TaWAl2 [Pm]; EAM (force field) (remark: doubtful: it relaxed to a cell whose proportions differ from the given one's by over 8%); mean atomic volume: 17.8 Å³ per atom
Ga2S2Te [I41md], (110) in-plane biaxial strain of +0.75%; LDA; calculated bandgap: 1.89 eV
BAl2As2Sb [Pm]; PBEsol; mean atomic volume: 21.2 Å³ per atom
GaAl2As3 [Immm]; HSE06; mean atomic volume: 18.4 Å³ per atom
VMoGe4 [C2/m]; PET-OMAD-S (machine-learned potential) (remark: without LO-TO splitting); top zone-centre optical mode: 272 cm⁻¹
Pd5Co [P4/mmm]; PET-OMat-S (machine-learned potential) (remark: not the ground state); elastic stiffness c44: 76.62 GPa; highest Gamma-point phonon wavenumber of the calculated cell: 229.5 cm⁻¹; Hill-averaged Poisson ratio: 0.337; longitudinal sound speed in the polycrystalline material: 4.556 km s⁻¹; speed of sound (shear waves, polycrystal): 2.261 km s⁻¹; Debye temperature from elastic wave velocities: 308.9 K
La2AgNiSb2 [P-6m2]; r2SCAN; mean atomic volume: 25.6 Å³ per atom
In3AlPNSb2 [Pm]; HSE06; average DOS within approximately ±0.4 eV of the Fermi level: 0.084 states/eV per atom
Zr4LiZn3 [P4/mmm]; PBEsol; incompressibility: 94 GPa
WTiRuNi [Pmmm]; WC; average DOS within approximately ±0.2 eV of the Fermi level: 0.935 states/eV per atom; average Fermi velocity: 4.139 10⁵ m/s
ordered GaP0.25As0.5Sb0.25 [Pmm2]; HSE06 (remark: doubtful: it includes the strain energy of another functional's geometry); heat of formation: -0.40 eV/atom
SnGe5 [Imm2], +4.5% biaxial strain in the (010) plane, other dimensions held; r2SCAN; mean nearest-neighbour (NN) spacing: 2.545 Å; shortest Ge–neighbor distance in the first coordination shell: 2.512 Å; maximum distance from Ge to its first-shell neighbors: 2.705 Å
ScAlTa2O8 [Imm2]; PET-OMat-S (machine-learned potential); lowest zone-center optical phonon frequency (negative if imaginary): 68.69 cm⁻¹; mean phonon thermal conductivity κph at a temperature of 300 K: 6.430 W/(m K); orientation-averaged phonon thermal conductivity at 300 K for isotopically pure material: 6.432 W/(m K)
ZrPdSn [F-43m]; r2SCAN; heat of formation: -0.87 eV/atom
La3AuGa2 [P4/mmm], (001) in-plane biaxial strain of -1.5%; HSE06; lowest zone-center optical phonon frequency (negative if imaginary): 46.75 cm⁻¹
SrTlAlTeSe3 [Aem2]; r2SCAN (remark: doubtful); hole conductivity effective mass (directional harmonic mean): 0.948 m₀
K2CdGeO4 [I-4]; BEEF-vdW; average electron effective mass: 0.42 m₀
C15 NbCr2 [Fd-3m]; TASK; calculated bandgap: 0.00 eV
ordered W0.25Mo0.75S2 [P-6m2]; r2SCAN+D3(BJ); calculated bandgap: 0.99 eV
NaLiSeO4 [I-4]; PBEsol (remark: doubtful); hole conductivity effective mass (directional harmonic mean): 8.254 m₀
ordered In0.5Al0.5P0.25Sb0.5As0.25 [C2], in the Ga2Al2PSb2As lattice; PBEsol (remark: without LO-TO splitting); top zone-centre optical mode: 452 cm⁻¹
Cs6OTe2 [P-3m1]; optPBE-vdW; mean atomic volume: 43.6 Å³ per atom
LuSbI6 [C2], (001) in-plane biaxial strain of +1%; HSE06+D3(BJ); calculated minimum direct energy gap: 3.115 eV; E(ε) − E(0): 0.898 meV per atom; average in-plane stress (σxx + σyy)/2 (tensile > 0): 0.362 GPa
ReTiB2 [Amm2]; HSE06; speed of sound (shear waves, polycrystal): 4.547 km s⁻¹; Debye temperature from elastic wave velocities: 699.1 K